First-principles data

* RuTi (Pm-3m), C trapped at a vacancy of Ti: PBEsol on rescaled r2SCAN geometries (remark: not checked against measurements) log10 of the vacancy concentration per host atom required to trap 50% of the C at 100 °C -7.3, log10 of the vacancy concentration per host atom required to trap 50% of the C at 400 °C -4.5, log10 of the vacancy concentration per host atom required to trap 50% of the C at 800 °C -3.2
* m-HfO$_{2}$, Nb$_{\mathrm{Hf}}$-N$_{\mathrm{i}}$ associate, charge 0, on the O site with 3 Hf at 2.04 to 2.14 Å, atom: Nb with 7 O at 1.98 to 2.31 Å and 1 N at 2.02 Å, part of the defect: r2SCAN meta-GGA Nb Bader charge q (ground state) 2.73 e
* InAl3As4 (P-43m), Ni on Al's site, an ordered alloy: HSE06 hybrid DFT (remark: this method missed its lab check on levels) ZPL (h⁺ capture at q = -2) 1.76 eV, E$_{rel}$ (h⁺ capture at q = -2) 0.17 eV, mean phonon energy of the q → q + 1 hole-capture transition with q = -2 23 meV, lower bound on the Huang–Rhys factor S for hole capture in charge state -2 7.4, crossing-point barrier for nonradiative multiphonon hole capture by the center in charge state -2 3.65 eV, peak emission energy E$_{em}$ for hole capture at charge -2 (if radiative) 1.59 eV
* 4H-SiC, substitutional gallium impurity at the silicon site paired with a substitutional vanadium impurity at the silicon site, on the hexagonal site of Si and the quasi-cubic site of Si, net spin 0 μB at charge 0 and 1 μB at charge -1: HISS (remark: such values missed their lab check) Franck–Condon energy E$_{FC}$ in final charge state 0, from the ground-state geometry of initial charge state -1 0.39 eV, HR factor, q = 0, starting at the q = -1 geometry 4.6, effective vibrational energy ħΩ of the charge 0 state along the 0/-1 configuration coordinate 79 meV, Franck–Condon energy E$_{FC}$ in final charge state -1, from the ground-state geometry of initial charge state 0 0.40 eV, HR factor, q = -1, starting at the q = 0 geometry 4.8, effective vibrational energy ħΩ of the charge -1 state along the 0/-1 configuration coordinate 78 meV
* (2×1) Ge(100) with one hydrogen atom chemisorbed on each atom of the surface dimers, etch step (*Ge)2GeCl2 → the surface without it + GeCl2(g) (GeCl2 leaving; once the site has reacted with 1 HCl), 1.28 nm² cell: HSE06-D3(BJ)//r2SCAN+rVV10 (remark: its k-points omit Γ, so the gap may be too wide; the saddle may be that of another motion) computed HOMO–LUMO gap of the thin slab at the transition state, including surface states 0.74 eV
* rhombohedral Sb$_{2}$Te$_{3}$, Fe$_{\mathrm{i}}$ defect, with the pure elements as reservoirs: rev-vdW-DF2 with HSE06 band edges (remark: an unsure finite-size correction; a lower state may be missing; not checked against measurements) formation energy with the Fermi level at midgap 1.35 eV, preferred defect charge q with the electron chemical potential at mid-gap 0.00 e
* gas-phase ligand exchange Ni(tmeda)Cl2 + AlI3 → Ni(tmeda)ClI + AlClI2, tmeda: tetramethylethylenediamine: PW6B95-D3(BJ)//ωB97X-D3(BJ) (remark: not checked against measurements) Δ$_{r}$H(298 K) -25.8 kJ/mol
* amorphous oxide with a metal composition of In:Ga:Zn = 2:3:1, O atom (bonded to 1 Ga and 2 Zn at 1.80 to 1.91 Å), defect-free, quenched sample 4: LAK on r2SCAN geometries (remark: such values missed their lab check; a learned potential made the glass) nuclear quadrupole coupling constant C_Q of ¹⁷O 4.25 MHz
* bilayer of GaSe-type Ga2SSe (Se-Ga-Ga-S from the bottom) on ZrS2 midway between AbC AccA and AbC BaaB stacking, sites lettered from the bottom, anions in capitals, strained to a common lattice: optB86b-vdW (remark: not checked against measurements; sensitive to the choice of valence shells) energy relative to AbC AccA stacking 20.19 meV per unit cell, d$_{int}$ (distance between the layers' facing atomic planes) 3.192 Å
* amorphous In-Ga-O with In:Ga = 1:5, O atom (bonded to 3 Ga; 2.96 Å from the defect) at an O vacancy (charge +2; the missing O was bonded to 3 Ga; nearest metals Ga at 1.8 Å, Ga at 2.3 Å, Ga at 2.4 Å, Ga at 2.5 Å and In at 3.5 Å): LAK on r2SCAN geometries (remark: such values missed their lab check; a learned potential made the glass) nuclear quadrupole coupling constant C_Q of ¹⁷O 5.66 MHz
* clean AlN(10$\bar{1}$0), F atom (in F4Mo; bonded to Mo, and to Al of the surface; F-Mo 2.17 Å, F-surface Al 1.79 Å; one of 2 alike) of reacted MoF6 (split into F4Mo (on Al and N) and 2 × F (on Al)), coverage 1.08 per nm²: r2SCAN on r2SCAN+rVV10 geometries (remark: other products may be lower; less sure, as electrons probably drifted into a level that the hole pulls down) F Bader charge (core-hole state, incl. hole charge) -0.04 e, Bader electrons gained by the adsorbate upon core-hole creation (overestimates the charge transfer) 0.30
* Ir in place of one Ni atom 4.3 Å below the Al-terminated NiAl(100) surface: rev-vdW-DF2 (remark: this method missed its lab check on pure metals; the clean slab may be magnetic) Ir-for-Ni substitutional energy E$_{subst}$ (reference states: pure solid Ir, pure ferromagnetic solid Ni) -0.41 eV
* amorphous In-Ga-O with In:Ga = 3:1, nearest metal to an H on metal at an O vacancy holding one H (charge -1; with two electrons trapped on metals): r2SCAN ΔSCF (remark: not checked against measurements; a learned potential made the glass; without the cell's charged background, about 0.2 eV higher per unit of positive charge; most sites may ionize in a larger cell; some sites aren't minima in HSE06; most sites are probably less stable than at charge +1) average In 3d chemical shift at 7 indium sites from the mean indium binding energy in the defect-free film -0.02 eV, In 3d BE shift vs. the defect-free film's In mean (lowest of 7 In sites) -0.51 eV, ΔBE(In 3d) relative to the In mean in the defect-free film (max of 7 In sites) 0.51 eV, average In 3d binding energy of the 3 sites bonded to 4 O and 1 H minus the average for In in the defect-free film 0.02 eV, average In 3d binding energy of the 4 sites bonded to 5 O and 1 H minus the average for In in the defect-free film -0.05 eV
* amorphous Ga-Zn-O with Ga:Zn = 1:2, Zn atom (bonded to 4 O at 1.89 to 2.13 Å), defect-free, quenched sample 5: r2SCAN with semicore states (remark: such values missed their lab check; a learned potential made the glass) ⁶⁷Zn quadrupolar coupling constant C_Q -24.8 MHz
* beta-Ga$_{2}$O$_{3}$ (010) (clean surface), Cl atom (in Cl4Si2; bonded to Si; one of 4 alike) of reacted Si2Cl6 (split into Cl4Si2 (on O) and 2 × Cl (on Ga)), coverage 0.73 per nm²: PBEsol ΔSCF on r2SCAN+rVV10 geometries (remark: its lab check passed, but had no case like this; the surface is metastable, as it has a lower form; other products may be lower) Cl 2p3/2 BE (vs. E$_{vac}$ of the adsorbate-free surface, one-point calibration to experiment) 205.01 eV
* ZrO$_{2}$ in space group Pca2₁ (No. 29), clamped to the polar phase's (101) plane at -1% biaxial strain, in its own lowest orientation: HSE06 on r2SCAN+rVV10 geometries (remark: not checked against measurements) computed energy gap 5.5 eV
* intermediate in the aqueous cleavage of the Ge-O bond of Ge(OH)3-OSiH3 (a cluster model of SiGe's oxide) by F⁻, 2 further explicit waters, etchant at 1 mol/L, associative path; at this point: adduct: B3LYP-D4/C-PCM r(Ge–O_leaving) 1.867 Å, new Ge–F bond length 1.897 Å, angle between the newly formed bond and the leaving-group bond 179 °
* cleavage of the Si-O bond at Si(CH$_{3}$)$_{2}$-O by the OH⁻ anion in water, low-κ organosilicate ring model Si(CH$_{3}$)$_{2}$O(SiH$_{2}$O), 3 further explicit waters, etchant at 1 mol/L, direct path with no adduct: DLPNO-CCSD(T)/CBS//B3LYP-D4 plus ωB97M-V/SMD solvation (remark: this method missed its lab check) G$_{rel}$ of the reactant complex (RC) at 25 °C, with the infinitely separated reactants set to zero 35.0 kJ/mol, G$_{rel}$(TS) referenced to separated reactants, Si-O bond making, Si-O bond breaking plus H transfer, 25 °C 39.8 kJ/mol, ΔG(separated reactants → product complex) at 25 °C -101.4 kJ/mol
* OH-terminated α-cristobalite SiO$_{2}$(101) with 4.9 single Si-OH groups per nm², band of the bend of OH bonded to Hf (mixed with the bend of OH bonded to Hf and Si; one mode per cell) at the reacting site after the step Hf-O-H* + SiCl4 → Hf-O-SiCl3* + HCl (earlier: HfCl4 binds at O-H and loses Cl as HCl, then H2O replaces the grafted group's Cl with OH, releasing HCl (three times)), 1.6 nm² cell: DFT (PBEsol) (remark: such values missed their lab check in r2SCAN+rVV10; another conformer than in r2SCAN+rVV10; the product may have lower forms; less sure, as it couples to atoms that were held) wave number (harmonic) 534 cm⁻¹
* amorphous oxide with a metal composition of In:Ga:Zn = 1:2:1, Ga atom (bonded to 5 O; 3.08 Å from the defect) at interstitial H (charge -1; as a hydroxyl; nearest metals Ga at 2.5 Å, In at 2.7 Å, In at 3.0 Å, Ga at 3.1 Å and Zn at 3.1 Å): r2SCAN meta-GGA (remark: such values missed their lab check; a learned potential made the glass; it may ionize in a larger cell; metals trap two of the electrons, and in HSE06 such forms are almost never as stable as charge +1) C_Q(⁷¹Ga) 9.2 MHz, quadrupolar asymmetry 0.88
* Sb on Ta's site in amorphous Ta50C25N25, mean over sites: RPBE on r2SCAN geometries (remark: not checked against measurements; a learned potential made the glass; some hops differ from the host atom's; only 1 site gave a value; sites were chosen for an easy hop of the host's atom) solute–vacancy binding energy for an adjacent Ta vacancy (positive = attraction) 0.43 eV, ΔQ relative to Ta self-diffusion (ΔE$_{m}$ − E$_{b}$, vacancy mechanism, E$_{b}$ > 0 for attraction) -0.73 eV
* bilayer of ZrSSe (Se-Zr-S from the bottom) on GaSe with its upper layer shifted 1/6 of the cell's long diagonal from AbbA AbC stacking, sites lettered from the bottom, anions in capitals, strained to a common lattice, AbbA BcA is at 1/3: r2SCAN+rVV10 (remark: not checked against measurements) E − E(AbbA BcA) 46.50 meV per unit cell, d$_{int}$ (distance between the layers' facing atomic planes) 3.546 Å, potential step ΔV (upper minus lower vacuum) -51.0 mV
* bixbyite In$_{2}$O$_{3}$ (#206), Ga$_{\mathrm{In}}$-Mo$_{\mathrm{In}}$ associate, in its lowest form at each charge: HSE06 hybrid DFT (remark: not checked against measurements) minimum dE_f/dε over defect orientations for biaxial tensile strain in the (001) plane, q = +3, E$_{F}$ at the VBM 57 meV/%, max. slope of formation energy vs. (001) biaxial tensile strain across orientational variants of the defect, q = +3, E$_{F}$ = VBM 69 meV/%, rate of change of the formation energy with uniaxial-stress tensile strain along [110], q = +3, Fermi energy at the valence band edge, lowest value over orientations -16 meV/%, max ∂E$_{form}$/∂ε for [110] uniaxial stress, tension positive, maximum taken over orientations, charge state q = +3, ε$_{F}$ = VBM 62 meV/%
* amorphous In-Ga-O with In:Ga = 1:2, Ga atom (bonded to 4 O; 3.75 Å from the defect) at interstitial H (charge +1; as a hydroxyl; nearest metals Ga at 2.5 Å, In at 2.6 Å, Ga at 2.7 Å, Ga at 2.8 Å and In at 3.2 Å): LAK on r2SCAN geometries (remark: such values missed their lab check; a learned potential made the glass) C_Q(⁷¹Ga) 12.3 MHz